{"compound": "OH-terminated α-cristobalite SiO2(101) bearing 4.9 single Si–OH groups per square nanometer", "system": "C atom (in C4H13N2OZr; bonded to 3 H and N; C-N 1.45 Å) of the adsorbed product of the step O-Zr(NMe2)3* + H2O → O-Zr(NMe2)2(OH)* + HNMe2 (earlier: Zr(NMe2)4 binds at O-H and loses NMe2 as HNMe2), areal coverage of 0.61 per square nanometer", "method": "r²SCAN ΔSCF on r²SCAN+rVV10 geometries", "remark": "not checked against measurements; the product may have lower forms", "core-level C 1s binding-energy shift (relative to C bonded to 3 H and N in gaseous Zr(NMe2)4, a mean over 8 such atoms) [eV]": 0.75, "initial-state part of the C 1s shift (relative to C bonded to 3 H and N in gaseous Zr(NMe2)4, a mean over 8 such atoms) [eV]": 1.23, "final-state (screening) part of the C 1s shift (relative to C bonded to 3 H and N in gaseous Zr(NMe2)4, a mean over 8 such atoms) [eV]": -0.48}
{"compound": "bare (-111) surface of monoclinic ZrO2", "system": "C atom (bonded to 2 O and C, and to O of the surface) of intact adsorbed CF3COOH, areal coverage of 0.75 per square nanometer", "method": "PBEsol ΔSCF on r²SCAN+rVV10 geometries", "remark": "not checked against measurements; at best metastable, as a reacted form is lower; a bond of the surface opens", "core-level C 1s binding-energy shift (relative to C bonded to 2 O and C in gaseous CF3COOH) [eV]": -1.72}